Nb₂V₃Ga in P6₃/mmc
functional: r2SCAN meta-GGA
absorption of a small sphere in water (400 to 700 nm): 11 μm²/μm³
absorption of a small sphere in water (700 to 1350 nm): 4.1 μm²/μm³

La2N in P-3m1
functional: r2SCAN+rVV10
formation energy: -1.03 eV per atom

La2AgSi2 in P4/mbm
functional: r2SCAN meta-GGA
calculated band gap: 0.00 eV

PdSe₂ in Pbcn
functional: r2SCAN meta-GGA
electrons per atom (filled shells, Pd 4d): 9.0
band centre from the Fermi level (filled shells, Pd 4d): -3.34 eV
electrons per atom (filled shells, Se 4p): 4.2
band centre from the Fermi level (filled shells, Se 4p): -4.21 eV

Ti₂GeN in R-3m
functional: r2SCAN meta-GGA
formation energy: -1.21 eV per atom

CaSn₃Br₈ in R-3m
functional: r2SCAN+rVV10
electron mass (in the ab plane): 0.41 m_e
electron mass (along c): 8.9 m_e

Pd₂SnGe in P2₁/m
functional: r2SCAN meta-GGA
states at the Fermi level: 0.30 per eV per atom

Sr₂Mg₃ZnGe₄ in P-4m2
functional: r2SCAN meta-GGA
density: 4.45 g/cm³

AgMg₂InS₄ in I-42m
functional: r2SCAN meta-GGA
hole mass (in the ab plane): 1.2 m_e
hole mass (along c): 2.6 m_e

Ca₄SeS₃ in P4/mmm
functional: r2SCAN meta-GGA
electron density of states mass: 0.99 m_e
effective density of conduction states at 300 K: 2.5e+19 per cm³
distance to the next conduction band: 0.00 eV
hole mass: 0.81 m_e
hole density of states mass: 1.3 m_e
effective density of valence states at 300 K: 3.9e+19 per cm³

LiPb₂IO₆ in C2/m
functional: r2SCAN meta-GGA
mean Bader basin volume (Li): 3.2 Å³
mean Bader basin volume (Pb): 19.6 Å³
mean Bader basin volume (I): 8.1 Å³
mean Bader basin volume (O): 13.1 Å³

ZrNiAg in P4/nmm
functional: r2SCAN meta-GGA
absorption of a small sphere in water (400 to 700 nm): 10 μm²/μm³
absorption of a small sphere in water (700 to 1350 nm): 4.5 μm²/μm³